Compound, Case, Theory, Remark, Workfunction [eV]
MoReS2Te2, "sheet, +2.4% uniaxial strain along a shortest lattice vector", PBEsol, doubtful, 3.7
CuO, 2D sheet, PBEsol, -, 5.0
Sn4S5Te2Se, "2D sheet, +1% in-plane biaxial strain", vdW-DF-cx, -, 5.3
GaSb, sheet, HSE06, doubtful: this k-mesh is coarse for a metal, 5.3
SnNiBr4, "2D sheet, constrained to the CoNiBr4 lattice", vdW-DF-cx, -, 5.4
PtMoSeTe3, 2D sheet, r2SCAN, doubtful, 4.3
CdFePBr, sheet, HSE06, not the ground state; doubtful: this k-mesh is coarse for a metal, 5.4
VSnS4, 2D sheet, PBEsol, -, 6.0
SnCdSeTe, "sheet, on the lattice of SnGeSeTe", rev-vdW-DF2, doubtful, 4.8
TiSnSe4, "2D sheet, +2% in-plane biaxial strain", PBE, -, 5.9
ordered PdSe0.5Te0.5, 2D sheet, RPBE, doubtful, 4.5
Hf2SSe2Te, "2D sheet, +0.8% in-plane biaxial strain", PBE, -, 4.9
SnZrSe2Te2, "2D sheet, +1.2% in-plane biaxial strain", PBE, -, 5.6
NbMoS4, "2D sheet, uniaxially strained in-plane by -0.75%, normal to a shortest lattice vector", r2SCAN, -, 6.2
ordered WSe0.5Te1.5, "2D sheet, -0.75% in-plane biaxial strain", PBEsol, doubtful, 4.4
TaWSe4, "sheet, +2% uniaxial strain in its plane, at right angles to a shortest lattice vector", PBE, -, 5.3
HfZrSn2Te8, "2D sheet, +1.5% in-plane biaxial strain", PBEsol, -, 5.1
Ta2CS2, 2D sheet, PBE, -, 5.3
MoTe2, "sheet, +3% biaxial strain in its plane", r2SCAN, -, 4.9
PtSeTe, "2D sheet, +1% in-plane biaxial strain", PBE+SOC, doubtful, 4.9
CuFeCl4, "sheet, +1% biaxial strain in its plane", PBEsol, -, 6.1
AgGaSSe, 2D sheet, PBE+D4, doubtful, 5.8
ReMoTe4, 2D sheet, LDA, -, 4.6
HfTiZr2Te8, 2D sheet, PBE, -, 4.8